Simulation summary

- hexagonal LuCo6Ge6 [P6/mmm]: r2SCAN ΔHf -0.20 eV per atom